{"compound": "Ba2Zn2Se3S", "space_group": "C2/m", "method": "PET-OMat-S+D3(BJ) (machine-learned potential)", "speed of sound (shear waves, polycrystal) [km/s]": 1.765, "θD^el [K]": 180.9}
{"compound": "K2TlPO4", "space_group": "Imm2", "system": "+1.5% biaxial strain in the (001) plane, other dimensions held", "method": "PBEsol", "strain energy per atom [meV atom⁻¹]": 1.492, "average in-plane stress (tensile positive) [GPa]": 1.175}